IrCo₂Ni₂Al₅ (R3m) by DFT (PBEsol) -> electronic density of states near the Fermi level (within about 0.2 eV) 0.556 states/eV per atom, spin polarisation in the vicinity of the Fermi level -26.18 %, largest single-site spin moment (m_max) 0.634 μ_B
ordered FePd₂Se₀.₅S₁.₅ (Cm) by DFT-LDA -> electronic density of states near the Fermi level (within about 0.2 eV) 0.524 states/eV per atom
BaCo2Ge (P63/mmc), at 3 GPa by PBEsol+SOC -> electronic density of states near the Fermi level (within about 0.2 eV) 1.284 states/eV per atom, largest single-site spin moment (m_max) 0.727 μ_B, largest magnitude of the atomic orbital moment μ_L 0.032 μ_B
Y₃Rh₂ZnIn₃ (P6̄2m) by DFT-LDA -> electronic density of states near the Fermi level (within about 0.2 eV) 0.641 states/eV per atom
Rh₅Fe (P4/mmm), pressurized to 5 GPa by r2SCAN meta-GGA (remark: not the ground state) -> electronic density of states near the Fermi level (within about 0.2 eV) 1.182 states/eV per atom, spin polarisation in the vicinity of the Fermi level -0.88 %, largest single-site spin moment (m_max) 2.997 μ_B
Ag₇Ge (Fm3̄m) by OFR2 -> electronic density of states near the Fermi level (within about 0.2 eV) 0.269 states/eV per atom
CaAgS₂ (P4/mmm) by TPSS -> electronic density of states near the Fermi level (within about 0.2 eV) 0.350 states/eV per atom, ⟨v_F⟩ 6.247 10⁵ m/s
corundum-type V2O3 (R-3c) by SCAN+rVV10 -> electronic density of states near the Fermi level (within about 0.2 eV) 0.420 states/eV per atom, spin polarisation in the vicinity of the Fermi level 100 %, largest single-site spin moment (m_max) 1.889 μ_B [measured: ordered moment = 1.2 μB (for V)]
Ni₃Ag₂In (C2) by WC -> electronic density of states near the Fermi level (within about 0.2 eV) 0.861 states/eV per atom
Ba4Pt (Pm-3m), +1.5% biaxial strain in the (001) plane by HISS -> electronic density of states near the Fermi level (within about 0.2 eV) 0.743 states/eV per atom, elastic strain energy 2.250 meV atom⁻¹, avg. in-plane stress (+ = tension) 0.472 GPa
Sr₆In₂O (Fm3̄m), uniaxial strain ∥ [111]: +1%, transverse dimensions constant by HSE12s -> electronic density of states near the Fermi level (within about 0.2 eV) 1.048 states/eV per atom, elastic strain energy 0.604 meV atom⁻¹, stress along the uniaxial loading direction (positive for tension) 0.575 GPa
Au₅In (P4/mmm) by r2SCAN meta-GGA -> electronic density of states near the Fermi level (within about 0.2 eV) 0.332 states/eV per atom, structural energy difference relative to the R32 form 22.58 meV atom⁻¹